First-principles data

At the HSE06+D3(BJ) level, a nanosheet of VSCl (space group #12) (layer count 1) shows a net spin moment of 0.67 Bohr magnetons per atom.